Simulation summary

| formula | space group | system | theory | density of states within about 0.2 eV of the Fermi energy [states/eV per atom] |
|---|---|---|---|---|
| NiNbP2 | P63/mmc | (10-10) surface, 11.6 Å film | HSE06 | 0.368 |